We ran rev-vdW-DF2 on an interstitial C atom beneath the Ti(0001) surface (1.9 × 10¹⁴ C atoms/cm², most stable position in the 2.15–4.3 Å depth range) (remark: magnetic, but relaxed without spin) and found that its largest host-lattice atomic displacement u_max is 0.12 Å and its lattice distortion energy of the host is 0.11 eV. When the transition state for diffusion of O into the Ni/Si-terminated NiSi(010) surface (axes b < a < c, 1.7 O atoms/nm², between its most stable site up to 2.15 Å deep and that 2.15 to 4.3 Å deep) is calculated with rev-vdW-DF2 (remark: the saddle leads to a state with a displaced host atom), the largest host-lattice atomic displacement u_max is 1.60 Å and the lattice distortion energy of the host is 2.43 eV. When an interstitial C atom beneath the Ru(10-11) surface (1.5 × 10¹⁴ C atoms/cm², most stable position in the 2.15–4.3 Å depth range) is calculated with rev-vdW-DF2, the largest host-lattice atomic displacement u_max is 0.15 Å and the lattice distortion energy of the host is 0.72 eV. We ran rev-vdW-DF2 on the activated complex for oxygen diffusion into the (100) face of CoSi terminated by cobalt and silicon (5.1 at./nm² of adsorbed O (4 per simulation cell), path linking the weakest-bound atom's most stable surface and subsurface (to 2.15 Å depth) sites, others as surface spectators) (remark: the saddle leads to a state with another adatom moved) and found that its largest O-induced displacement of a host atom (all O atoms in the cell combined) is 0.80 Å and its host-lattice strain energy per cell due to all O atoms is 2.60 eV. When an interstitial P atom beneath the Cu(100) surface (1.7 × 10¹⁴ P atoms/cm², most stable position in the 2.15–4.3 Å depth range) is calculated with rev-vdW-DF2, the largest host-lattice atomic displacement u_max is 0.83 Å and the lattice distortion energy of the host is 2.48 eV. We ran rev-vdW-DF2 on O in a subsurface interstitial site below the Si-terminated (011) face of RhSi in the MnP structure (axes b < a < c, weakest-bound atom of a 10.1 O atoms/nm² adlayer (8 per cell), rest left on the surface, most stable site within 2.15 Å below the surface) (remark: the layer reconstructs the surface, and other reconstructions may be lower; a whole plane shifted sideways, so it may depend on the slab's size; metastable, as a structure with a displaced host atom lies lower) and found that its largest O-induced displacement of a host atom (all O atoms in the cell combined) is 2.12 Å and its host-lattice strain energy per cell due to all O atoms is 9.32 eV. We ran rev-vdW-DF2 on subsurface interstitial B under the Al/Ru-terminated RuAl(110) surface (1.3 B atoms/nm², most stable site up to 2.15 Å deep) and found that its largest host-lattice atomic displacement u_max is 1.02 Å and its lattice distortion energy of the host is 1.43 eV. We ran rev-vdW-DF2 on the TS for inward diffusion of F at Ir(111) (the most weakly bound atom of an adsorbed layer of 5.2 F atoms/nm² (3 per cell), with the others left on the surface, between its most stable site on the surface and that 2.15 to 4.3 Å deep) (remark: the saddle leads to a state with a displaced host atom; the saddle leads to a state with another adatom moved) and found that its largest F-induced displacement of a host atom (all F atoms in the cell combined) is 0.86 Å and its host-lattice strain energy per cell due to all F atoms is 3.99 eV. We ran rev-vdW-DF2 on H(ads) on the Si-terminated (021) face of ZrSi2 (axes c < a < b, the most weakly bound atom of an adsorbed layer of 9.8 H atoms/nm² (6 per cell), with the others left on the surface, most stable site) and found that its largest H-induced displacement of a host atom (all H atoms in the cell combined) is 0.31 Å and its host-lattice strain energy per cell due to all H atoms is 0.70 eV. We ran rev-vdW-DF2 on the activated complex for boron diffusion into the (0001) face of Ti5Si3 terminated by silicon and titanium (θ_B = 2.1 atoms/nm², between the lowest surface minimum and the lowest subsurface minimum at depth ≤ 2.15 Å) and found that its largest host-lattice atomic displacement u_max is 0.58 Å and its lattice distortion energy of the host is 0.88 eV. When fluorine interstitial in the subsurface region of Mo3Si(110) (Si-terminated) (7 F* per cell, areal density 10.3 nm⁻², weakest-binding one moved to its minimum-energy site 2.15–4.3 Å under the surface, other F* staying adsorbed) is calculated with rev-vdW-DF2, the largest F-induced displacement of a host atom (all F atoms in the cell combined) is 0.52 Å and the host-lattice strain energy per cell due to all F atoms is 3.58 eV.